[r2SCAN+rVV10] AgAuSc2O4 (space group R-3m): mass density = 6.98 g cm⁻³, cohesive energy Ec = 5.84 eV per atom
[r²SCAN] La2Re2O (space group Fd-3m, No. 227): mass density = 11.37 g cm⁻³, signed distance to the hull of all other phases (positive above) = 179 meV atom⁻¹, cohesive energy Ec = 6.21 eV per atom, D(EF) = 0.83 per eV per atom
[r2SCAN+rVV10] Bi23MoAs8Te23Se (space group P1, No. 1): mass density = 7.60 g cm⁻³, signed distance to the hull of all other phases (positive above) = 103 meV atom⁻¹, cohesive energy Ec = 2.79 eV per atom
[HSEsol] LiNiSb (space group F-43m, No. 216): mass density = 6.43 g cm⁻³, signed distance to the hull of all other phases (positive above) = 132 meV atom⁻¹
[r²SCAN] RbAlTiO4 (space group Pna21): mass density = 3.12 g cm⁻³, signed distance to the hull of all other phases (positive above) = 5 meV atom⁻¹, cohesive energy Ec = 5.97 eV per atom
[r²SCAN] Co2Ni3Pt9 (space group P2/m, No. 10): mass density = 17.41 g cm⁻³, signed distance to the hull of all other phases (positive above) = 30 meV atom⁻¹, cohesive energy Ec = 5.43 eV per atom, D(EF) = 0.75 per eV per atom
[r2SCAN+D4] α-arsenic telluride: mass density = 5.98 g cm⁻³, signed distance to the hull of all other phases (positive above) = -3 meV atom⁻¹; vs experiment: density 6.25 g/cm³ (monoclinic)
[r²SCAN] Pd6In2BH (space group Fm-3m, No. 225): mass density = 10.48 g cm⁻³, cohesive energy Ec = 4.25 eV per atom, D(EF) = 0.482 per eV per atom